Formula	Space group	Case	Theory	Adsorption height of O relative to the highest film atom [Å]	d_min(O_ads–P) [Å]
molybdenum phosphide (MoP)	P6̄m2, #187	unsupported (101̄0) film with a thickness of 1.12 nm, made, 8 atomic layers, unlike faces with the top one P-terminated, with 9.7 O atoms/nm² adsorbed in an ordered layer on the top face	r²SCAN	1.16	1.54